GaEuHF$_4$ (space group P4/nmm) / r2SCAN+rVV10 (remark: the magnetic order is undecided) / max. atomic moment: 6.78 Bohr magnetons / magnetic polarization J: 0.80 T / FM stabilisation energy against the most favourable competing order: 0.0 meV per magnetic atom
Rb2CoF4 (space group I4/mmm) / r2SCAN+U / magnetic moment per atom: 0.00 μ_B/atom
CaMnO2 (space group Fd-3m) / r2SCAN meta-GGA / mean atomic volume: 12.2 Å³ per atom
Fe$_2$Ca$_3$O$_5$ (space group Imm2) / r2SCAN+U / magnetic moment per atom: 0.00 μ_B/atom